clean Cu(110) surface with adsorbed C6H5NH2, coverage 0.93 × 10¹⁴ cm⁻², molecular state / rev-vdW-DF2 / shortest bond from adsorbate N to surface Cu: 2.16 Å